Computed values

crystal & case & theory & remark & result \\
\hline
Al(CH3)2 adsorbed on Al/Co-terminated CoAl(110) precovered with 6.6 Cl per nm² & 0.91 nm² cell & rev-vdW-DF2 & - & net Bader charge on the adsorbate 0.85 e; work function change on adsorption -0.18 eV; highest harmonic wavenumber of the adsorbate 3008 cm-1 \\
SiH3N(CH3)2 adsorbed on Co/Si-terminated CoSi(100) precovered with 3.4 CH2CHCH2 per nm² & 1.17 nm² cell & rev-vdW-DF2 & an adsorbed state may be short-lived; it may split as it lands & net Bader charge on the adsorbate -0.10 e; work function change on adsorption 0.00 eV; highest harmonic wavenumber of the adsorbate 3027 cm-1 \\
AlH3(N(CH3)3) adsorbed on Al-terminated RuAl(100) precovered with 7.4 CO per nm² & supercell area of 1.07 nm² & rev-vdW-DF2 & - & net Bader charge on the adsorbate -0.57 e; work function change on adsorption -0.88 eV; highest harmonic wavenumber of the adsorbate 3075 cm-1 \\
NO adsorbed on Rh(111) precovered with 1.9 (EtCp) per nm² & 1.57 nm² cell & rev-vdW-DF2 & - & net Bader charge on the adsorbate -0.61 e; work function change on adsorption 0.16 eV; highest harmonic wavenumber of the adsorbate 1392 cm-1 \\
SiHCl3 adsorbed on Si-terminated C54-TiSi2(111) precovered with 3.9 (Cp) per nm² & 1.82 nm² cell & rev-vdW-DF2 & the layer has a lower arrangement that the search missed & net Bader charge on the adsorbate -0.01 e; work function change on adsorption 0.16 eV; highest harmonic wavenumber of the adsorbate 2240 cm-1 \\
N$_2$H$_4$ on Ge(100)(2×1) with a single OH and a single H on each dimer, the OH groups aligned on one side of the row & non-dissociative adsorption, θ = 0.78 nm⁻² & r2SCAN+rVV10 & - & net Bader charge on the adsorbate 0.05 e; vacuum level shift on adsorption -0.32 eV \\
Ir(100) with adsorbed CH$_2$C(O)CHC(CH)O & - & rev-vdW-DF2 & - & net Bader charge on the adsorbate -0.95 e; work function change on adsorption (one adsorbate per 1.19 nm²) -0.66 eV; highest harmonic wavenumber of the adsorbate 3084 cm-1 \\
COOH adsorbed on Mo(321) precovered with 7.2 Cl per nm² & 1.11 nm² cell & rev-vdW-DF2 & - & net Bader charge on the adsorbate -0.74 e; work function change on adsorption 0.13 eV; highest harmonic wavenumber of the adsorbate 3356 cm-1 \\
Pt(MeCp)Me3 adsorbed on 4H-SiC(0001), with one H on each top Si atom & non-dissociative adsorption, θ = 1.02 nm⁻² & r2SCAN+rVV10 & - & net Bader charge on the adsorbate -0.01 e; vacuum level shift on adsorption -0.11 eV \\
SiH3CH3 adsorbed on Si-terminated PtSi(011) (axes b < a < c) precovered with 4.4 PF3 per nm² & 1.58 nm² cell & rev-vdW-DF2 & the layer rearranges into a lower form than its reference; the search may have missed a lower arrangement of the layer & net Bader charge on the adsorbate 0.04 e; work function change on adsorption -0.16 eV; highest harmonic wavenumber of the adsorbate 3035 cm-1 \\
EtOH adsorbed on fluorinated anatase TiO2(001), with 4.7 terminal F per nm² & non-dissociative adsorption, θ = 0.78 nm⁻² & r2SCAN+rVV10 & the real surface's reconstruction is left out & net Bader charge on the adsorbate 0.13 e; vacuum level shift on adsorption -1.02 eV \\
SiMe3(NMe2) adsorbed on bare β-Si3N4(10-10) & non-dissociative adsorption, θ = 0.76 nm⁻² & r2SCAN+rVV10 & a bond of the surface opens & net Bader charge on the adsorbate 0.03 e; vacuum level shift on adsorption -1.54 eV \\
Ti(CH3)Cl3 adsorbed on Al-terminated γ-TiAl(110) precovered with 3.7 CH3CH(CH2)CH3 per nm² & 1.37 nm² cell & rev-vdW-DF2 & the layer rearranges into a higher form than its reference, and a lower one may exist; may include a further rebuilding of the surface & net Bader charge on the adsorbate -1.64 e; work function change on adsorption 0.40 eV; highest harmonic wavenumber of the adsorbate 3054 cm-1 \\
AlH3(N(CH3)3) adsorbed on Al/Ni-terminated NiAl(110) precovered with 1.2 iPr-dad per nm² & 1.64 nm² cell, iPr-dad: 1,4-diisopropyl-1,4-diazabutadiene & rev-vdW-DF2 & - & net Bader charge on the adsorbate 0.37 e; work function change on adsorption -0.55 eV; highest harmonic wavenumber of the adsorbate 3054 cm-1 \\
SiH3CH3 adsorbed on Si-terminated TaSi2(10-12) precovered with 3.9 N(CH3)2 per nm² & 1.53 nm² cell & rev-vdW-DF2 & an adsorbed state may be short-lived & net Bader charge on the adsorbate 0.00 e; work function change on adsorption -0.05 eV; highest harmonic wavenumber of the adsorbate 3026 cm-1 \\
Ru(CH3NC(CH3)NCH2)(Me-amd)(CO)2 adsorbed on Ru(0001) precovered with 12.6 Si per nm² & 1.59 nm² cell, Me-amd: N,N'-dimethylacetamidinate & rev-vdW-DF2 & the surface itself rearranges; the layer rearranges into a higher form than its reference, and a lower one may exist; an adsorbed state may be short-lived; the layer has a lower arrangement that the search missed; the search may have missed a lower arrangement of the layer & net Bader charge on the adsorbate -3.18 e; work function change on adsorption -0.87 eV; highest harmonic wavenumber of the adsorbate 3077 cm-1 \\
SiF4 adsorbed on hydroxylated β-Ga2O3(010), with 5.8 terminal OH and 5.8 bridging OH per nm² & coverage 0.73 per nm², intact & r2SCAN+rVV10 & a bond of the surface opens & net Bader charge on the adsorbate -0.03 e; vacuum level shift on adsorption 0.26 eV \\
C4F6 (hexafluorobutadiene) adsorbed on bare Pd(111) & non-dissociative adsorption, θ = 0.95 nm⁻² & r2SCAN+rVV10 & - & net Bader charge on the adsorbate -0.40 e; work function change on adsorption 0.47 eV \\
AlH3(N(CH3)3) adsorbed on Al-terminated Al3Ti(110) precovered with 3.6 N(CH3)2 per nm² & supercell area of 1.4 nm² & rev-vdW-DF2 & an adsorbed state may be short-lived; it may split as it lands & net Bader charge on the adsorbate -0.03 e; work function change on adsorption 0.48 eV; highest harmonic wavenumber of the adsorbate 3048 cm-1 \\
AlH2(N(CH3)3) adsorbed on Al-terminated D023-ZrAl3(110) & - & rev-vdW-DF2 & - & net Bader charge on the adsorbate -0.60 e; work function change on adsorption (one adsorbate per 1.47 nm²) -1.16 eV; highest harmonic wavenumber of the adsorbate 3052 cm-1 \\
SiF$_3$ on the Si-terminated IrSi(011) surface (axes b < a < c) with a precoverage of 15.3 Si per nm² & supercell area of 1.57 nm² & rev-vdW-DF2 & the surface itself rearranges; the layer is metastable & net Bader charge on the adsorbate -0.33 e; work function change on adsorption 0.31 eV; highest harmonic wavenumber of the adsorbate 905 cm-1 \\
SiClN(C(CH3)(NCH(CH3)2))(CH(CH3)2) adsorbed on Ni/Si-terminated NiSi(010) (axes b < a < c) & - & rev-vdW-DF2 & - & net Bader charge on the adsorbate -1.21 e; work function change on adsorption (one adsorbate per 1.73 nm²) -0.54 eV; highest harmonic wavenumber of the adsorbate 3059 cm-1 \\
Pt(111) with adsorbed CH$_2$CHCH$_2$ & - & rev-vdW-DF2 & - & net Bader charge on the adsorbate 0.08 e; work function change on adsorption (one adsorbate per 1.29 nm²) -0.64 eV; highest harmonic wavenumber of the adsorbate 3040 cm-1 \\
dicobalt hexacarbonyl tert-butylacetylene adsorbed on Si(100)-(2×1), with one NH2 and one H on each dimer, and every NH2 on the same side of the row & coverage 0.42 per nm², intact & r2SCAN+rVV10 & - & net Bader charge on the adsorbate -0.05 e; vacuum level shift on adsorption 0.09 eV \\
SiHCl$_2$* on Si-terminated NbSi$_2$(10$\bar{1}$2) precovered by CH$_3$O* at 7.8 nm⁻² & supercell area of 1.53 nm² & rev-vdW-DF2 & the surface itself rearranges & net Bader charge on the adsorbate -0.63 e; work function change on adsorption 0.53 eV; highest harmonic wavenumber of the adsorbate 2153 cm-1 \\